First-principles data

amorphous HfO2 between TaN(001) electrodes with 4.8 more O per nm², O vacancy (2.0 Å into the amorphous HfO2 from the electrode's outer plane; nearest its centre are N at 0.1 Å, Ta at 1.9 Å and Hf at 2.1 Å) in a stack
functional: PBEsol on r2SCAN geometries
remark: atoms' shifts narrowly missed their lab check; one small model of the interface; the stack has a lower, rebuilt form; includes a wider rearrangement of the stack; atoms move off their sites
defect-induced ΔE_B(Hf 4f) (initial state, one atom 3.0 Å from the defect center, higher of 2 distinct values there): 0.17 eV
defect-induced N 1s BE shift in the initial-state approximation (one atom, 3.2 Å from the defect center): 0.16 eV
defect-induced O 1s BE shift in the initial-state approximation (one atom, 3.3 Å from the defect center): -0.05 eV
defect-induced N 1s BE shift in the initial-state approximation (one atom, 3.4 Å from the defect center): 0.12 eV
defect-induced Ta 4f BE shift in the initial-state approximation (one atom, 3.5 Å from the defect center): -0.05 eV